DFT results

When tetragonal yttrium scandium indium nitride (Y3Sc2InN6) (space group No. 123) is calculated with hybrid DFT (HSE06), the cell volume per atom is 13 Å³/atom.
When tetragonal Co-Pt-Ni compound CoPt2Ni2 (space group No. 107) is calculated with DFT (PBEsol), the cell volume per atom is 12 Å³/atom.
When tetragonal LuSc3S4F4 (space group No. 107) is calculated with PBE0+SOC, the cell volume per atom is 14 Å³/atom.
We ran hybrid DFT (HSE06) on tetragonal Sc-Ni-Zn compound Sc3Ni2Zn (space group No. 123) and found that its cell volume per atom is 17 Å³/atom.
When cubic Ti-Au-Ga compound TiAuGa (space group No. 216) is calculated with DFT (r2SCAN), the cell volume per atom is 18 Å³/atom.
We ran SevenNet-l3i5+D3(BJ) (machine-learned potential) on HfN2O6F2 (space group P-3m1) (remark: doubtful: it relaxed to a cell whose proportions differ from the given one's by over 8%) and found that its cell volume per atom is 11 Å³/atom.
When Cu2InAlS4 (space group I-42m) is calculated with mBEEF, the cell volume per atom is 20 Å³/atom.
When La2IrAg (space group P21/m) is calculated with hybrid DFT (HSE06), the cell volume per atom is 27 Å³/atom.